Calculated properties

- monoclinic Na<sub>2</sub>Cr<sub>2</sub>SnSe<sub>6</sub> [No. 12]: DFT (r2SCAN) magnitude of the Cr quadrupole coupling constant 1.20 MHz, highest-frequency Cr NQR line 0.609 MHz, V<sub>zz</sub>(Sn) -4.74 ×10²¹ V/m², asymmetry parameter η of the Sn EFG tensor 0.13
- tetragonal LaNi<sub>9</sub>Ge<sub>2</sub> [No. 141]: DFT (r2SCAN) magnitude of the Ge quadrupole coupling constant 30.8 MHz, highest-frequency Ge NQR line 5.11 MHz